First-principles data

We ran r²SCAN molecular dynamics on the recoil ejection of Si(NH2) from the surface of Si3N4(10-10) (β phase, NH2 coverage: 4.5 nm⁻², NH coverage: 4.5 nm⁻²) (kick along the outward normal to the group Si(NH2) as a whole, which has 3 Si-N bonds to the surface and whose Si lies 2.23 Å below the highest atom, 1.32 nm² cell at 0 K, one trajectory after a recoil of 18.95 eV) and found that its normal component of the Si(NH2) kinetic energy after 65.93 fs is 3.00 eV, its normal component of the Si(NH2) kinetic energy after 79.98 fs is 2.40 eV and its normal component of the Si(NH2) kinetic energy after 96.18 fs is 2.11 eV.